crystal & symmetry & case & theory & remark & result \\
\hline
calcium metavanadate & C2/m & - & DD-PBE0 & - & calculated largest spacing between adjacent energy levels near the Fermi level 5.493 eV; calculated electronic gap between occupied and empty levels 5.493 eV \\
In$_{6}$AlGaPtO$_{8}$ & F-43m & - & MVS & - & conduction-band effective mass 0.18 mₑ \\
HfAu$_{5}$Zn$_{4}$ & P4/mmm & - & r2SCAN+D3(BJ)-ATM & - & electronic DOS in a window of about ±0.4 eV centered on the Fermi energy 0.365 states/eV per atom \\
Ga$_{4}$Al$_{3}$AsSb$_{6}$ & Cm & Zn at the Ga position (ZnGa) (site 3 of 4), 1/12 substitution & r2SCAN & - & calculated electronic gap between occupied and empty levels 0.000 eV \\
ilmenite-type zinc metasilicate & - & Sb at the Zn position (SbZn), 1/8 substitution & HSE06 & doubtful: it includes the strain energy of another functional's geometry & substitution energy 6.0 eV \\
HfSnGe$_{2}$O$_{8}$(100) slab & Cmmm & film thickness 9.7 Å & r2SCAN+rVV10 & - & conduction band minimum below the vacuum level 6.7 eV \\
CaVO$_{2}$ & C2/m & Nb at the vanadium position (Nb$_{\mathrm{V}}$), 1/8 substitution & LDA & doubtful: the moment doesn't fit the electron count, so bands are partly filled on this k-mesh & net spin magnetic moment per cell 1.45 Bohr magnetons; maximum local spin moment 2.133 Bohr magnetons \\
SrPd$_{2}$InSn(100) slab & P4/nmm & film thickness 4.7 Å & PBEsol & - & electronic DOS in a window of about ±0.2 eV centered on the Fermi energy 0.570 states/eV per atom \\